Simulation summary

the reaction AlH2(Cp)* → AlH2* + (Cp)* on Al/Cu-terminated η2-CuAl(001) (axes b < c < a) was studied in optB88-vdW//rev-vdW-DF2 (remark: this method puts whole depositions too far uphill), where its energy of reaction with all species adsorbed separately equals -0.15 eV.